Computed values

orthorhombic CaAu2 [Imma]
functional: DFT-PBE
ρ: 10.44 g/cm³
signed distance to the hull of all other phases (positive above): -44 meV per atom
atomization energy per atom: 3.39 eV atom⁻¹
density of states at the Fermi level: 0.32 per eV per atom

L12 ZrPt3 [Pm-3m]
functional: DFT-PBEsol
ρ: 17.60 g/cm³
density of states at the Fermi level: 0.11 per eV per atom

tetragonal barium chromate(VI) [I-42m]
functional: r²SCAN+rVV10
ρ: 4.10 g/cm³
signed distance to the hull of all other phases (positive above): 61 meV per atom
atomization energy per atom: 5.46 eV atom⁻¹
expt.: BaCrO4 (Pnma): density = 4.5 g/cm³ (288 K, printed as specific gravity)

orthorhombic TbNiZn [Cmcm]
functional: DFT-r2SCAN
ρ: 8.54 g/cm³
signed distance to the hull of all other phases (positive above): 74 meV per atom
density of states at the Fermi level: 0.60 per eV per atom

hexagonal LaThAl6 [P-6m2]
functional: DFT-r2SCAN
ρ: 5.11 g/cm³
signed distance to the hull of all other phases (positive above): -6 meV per atom
atomization energy per atom: 4.40 eV atom⁻¹
density of states at the Fermi level: 0.17 per eV per atom

SrHg2F6 [Immm]
functional: DFT-r2SCAN
ρ: 7.48 g/cm³
signed distance to the hull of all other phases (positive above): 7 meV per atom
atomization energy per atom: 3.35 eV atom⁻¹

orthorhombic molybdenum diphosphide [Cmc21]
functional: DFT-r2SCAN
ρ: 5.92 g/cm³
signed distance to the hull of all other phases (positive above): -23 meV per atom
density of states at the Fermi level: 0.17 per eV per atom

cubic barium zirconium oxide
functional: DFT-r2SCAN
ρ: 6.18 g/cm³
signed distance to the hull of all other phases (positive above): -52 meV per atom
atomization energy per atom: 6.85 eV atom⁻¹
expt.: density = 6.26 g/cm³ (pycnometry)

orthorhombic WIr2 [Cmcm]
functional: DFT (LDA)
ρ: 22.11 g/cm³
density of states at the Fermi level: 0.61 per eV per atom

tetragonal Y4Sn2C [I4/mmm]
functional: DFT-r2SCAN
ρ: 5.49 g/cm³
signed distance to the hull of all other phases (positive above): -13 meV per atom
atomization energy per atom: 5.21 eV atom⁻¹
density of states at the Fermi level: 0.06 per eV per atom

PdS2 [Pnnm]
functional: DFT-r2SCAN
ρ: 5.31 g/cm³
atomization energy per atom: 3.59 eV atom⁻¹
density of states at the Fermi level: 0.48 per eV per atom
expt.: PdS2 (Pbca): density = 4.75 g/cm³

orthorhombic ZrRhZn [Cmcm]
functional: r²SCAN+rVV10
ρ: 8.64 g/cm³
signed distance to the hull of all other phases (positive above): -35 meV per atom
atomization energy per atom: 5.22 eV atom⁻¹
density of states at the Fermi level: 0.47 per eV per atom

tetragonal TiV2Ru5Ge2 [P4/nmm]
functional: DFT-r2SCAN
ρ: 9.82 g/cm³
signed distance to the hull of all other phases (positive above): -2 meV per atom
atomization energy per atom: 5.87 eV atom⁻¹
density of states at the Fermi level: 0.21 per eV per atom

PaPt3Ge [P4mm]
functional: DFT-r2SCAN
ρ: 15.88 g/cm³
signed distance to the hull of all other phases (positive above): 37 meV per atom
atomization energy per atom: 6.33 eV atom⁻¹
density of states at the Fermi level: 0.53 per eV per atom

tetragonal SrZnH4 [I41/a]
functional: DFT-r2SCAN
ρ: 3.50 g/cm³
signed distance to the hull of all other phases (positive above): 40 meV per atom
atomization energy per atom: 2.48 eV atom⁻¹

tetragonal RbGaO2 [I-42d]
functional: DFT-r2SCAN
ρ: 4.79 g/cm³
signed distance to the hull of all other phases (positive above): -82 meV per atom
atomization energy per atom: 4.33 eV atom⁻¹